We ran PBEsol on SnGe9Si2 (P3m1) (biaxial ε_∥ = -1.2%, (0001) plane) and found that its lattice constant a is 3.972 Å, its lattice constant c is 20.05 Å, its density is 5.021 g/cm³, its mean distance to the nearest neighbour is 2.440 Å, its shortest distance from Ge to its first shell of neighbours is 2.416 Å and its longest distance from Ge to its first shell of neighbours is 2.637 Å.
We ran PBE on BiFe2SbO6 (Cm) (biaxial ε_∥ = +2%, (100) plane) and found that its lattice constant a is 5.407 Å, its lattice constant b is 5.488 Å, its lattice constant c is 10.14 Å, its density is 5.985 g/cm³, its mean distance to the nearest neighbour is 1.969 Å and its shortest distance from Sb to its first shell of neighbours is 2.055 Å.
We ran PBEsol on In2GaAl3N6 (Cm) (+2.4% uniaxial strain along [100]) and found that its lattice constant a is 12.29 Å, its lattice constant b is 3.230 Å, its lattice constant c is 7.674 Å, its density is 5.234 g/cm³, its mean distance to the nearest neighbour is 1.946 Å and its shortest distance from N to its first shell of neighbours is 1.886 Å.
When Zn3Si2GeN6 (P31m) (ε_[11-20] = +0.8%, uniaxial) is calculated with PBE, the lattice constant a is 5.403 Å, the lattice constant c is 5.290 Å, the density is 5.052 g/cm³, the mean distance to the nearest neighbour is 1.813 Å, the shortest distance from Ge to its first shell of neighbours is 1.785 Å and the longest distance from Ge to its first shell of neighbours is 1.785 Å.